Computed values

Calculations on monoclinic AlMgNaO$_{3}$ in C2/m, No. 12 with r2SCAN meta-GGA yield a calculated density of 3.64 g/cm³, a formation energy ΔE$_{cp}$ relative to the most competing phases of 76 meV atom⁻¹ and an atomisation energy per atom of 5.27 eV/atom.
With r2SCAN meta-GGA, we obtain for stannite-type SnFeCu$_{2}$Se$_{4}$ a calculated density of 5.57 g/cm³, a formation energy ΔE$_{cp}$ relative to the most competing phases of 15 meV atom⁻¹ and an atomisation energy per atom of 3.59 eV/atom. When it is measured, the density is 5.6 g/cm³ (tetragonal).
With r2SCAN meta-GGA, we obtain for tetragonal Ti$_{4}$NiBN$_{4}$ in P4/nmm, No. 129 a calculated density of 5.61 g/cm³, a formation energy ΔE$_{cp}$ relative to the most competing phases of 147 meV atom⁻¹, an atomisation energy per atom of 6.37 eV/atom and a N(E$_{F}$) of 0.40 per eV per atom.
Calculations on CuPtO2 in Pmna with r2SCAN meta-GGA yield a calculated density of 10.24 g/cm³, a formation energy ΔE$_{cp}$ relative to the most competing phases of -36 meV atom⁻¹ and an atomisation energy per atom of 4.49 eV/atom.
Calculations on tetragonal Mo$_{2}$B in I4/mcm, No. 140 with r2SCAN meta-GGA yield a calculated density of 9.24 g/cm³, a formation energy ΔE$_{cp}$ relative to the most competing phases of 24 meV atom⁻¹, an atomisation energy per atom of 6.14 eV/atom and a N(E$_{F}$) of 0.66 per eV per atom. When it is measured, the density is 9.26 g/cm³ (tetragonal).
Calculations on monoclinic V$_{2}$DyCaO$_{6}$ in P2$_{1}$, No. 4 with r²SCAN+U yield a calculated density of 6.05 g/cm³ and a formation energy ΔE$_{cp}$ relative to the most competing phases of -12 meV atom⁻¹.
Calculations on Cs2NiAs2 in Cmcm with r2SCAN meta-GGA yield a calculated density of 4.62 g/cm³, a formation energy ΔE$_{cp}$ relative to the most competing phases of 22 meV atom⁻¹ and an atomisation energy per atom of 2.87 eV/atom.
With r²SCAN+U, we obtain for monoclinic FeCoCa$_{2}$O$_{6}$ in P2$_{1}$/c, No. 14 a calculated density of 4.52 g/cm³, a formation energy ΔE$_{cp}$ relative to the most competing phases of 48 meV atom⁻¹ and a N(E$_{F}$) of 0.12 per eV per atom.
With r²SCAN+rVV10, we obtain for Rb3(OH)3·2H2O in P1 a calculated density of 3.16 g/cm³, a formation energy ΔE$_{cp}$ relative to the most competing phases of 11 meV atom⁻¹ and an atomisation energy per atom of 3.55 eV/atom.
With r²SCAN+rVV10, we obtain for rhombohedral Lu$_{2}$NaRbO$_{4}$ in R-3m, No. 166 a calculated density of 7.47 g/cm³, a formation energy ΔE$_{cp}$ relative to the most competing phases of 6 meV atom⁻¹ and an atomisation energy per atom of 5.85 eV/atom.
With r²SCAN+U, we obtain for tetragonal NeCoF$_{3}$ in I4/mcm, No. 140 a calculated density of 3.99 g/cm³ and a formation energy ΔE$_{cp}$ relative to the most competing phases of 34 meV atom⁻¹.
Calculations on Zr2IBr3 in P21/m with r²SCAN+rVV10 yield a calculated density of 5.50 g/cm³, a formation energy ΔE$_{cp}$ relative to the most competing phases of 17 meV atom⁻¹ and an atomisation energy per atom of 4.36 eV/atom.